DFT results

## bare, unpassivated (001) surface of the C54 polymorph of TiSi2, I atom (bonded to Ti, and to Ti of the surface; one of 4 alike) of intact adsorbed TiI4, at a coverage of 0.64/nm²
r²SCAN on r²SCAN+rVV10 geometries results
remark: the thin slab distorts; the surface is metastable, as it has a lower form; partly dissociated, with a bond stretched by over 18%
Bader charge of I (ground state): -0.56 e
Bader charge of I (with the core hole, counting its charge): -0.03 e
adsorbate's gain of Bader electrons with the core hole (which overstates the charge transfer): 0.60
range of the initial-state I 3d5/2 shifts over the like atoms (highest less lowest): 0.19 eV

## cubic Al (Fm-3m, No. 225), interstitial iodine (I_i) diffusion, resting state I_Al plus kicked-out Al, rate-limiting saddle of three-dimensional migration, CN = 6 Al, off-lattice host Al
r²SCAN results
Bader charge of I: -1.59 e
Bader volume of I: 28.5 Å³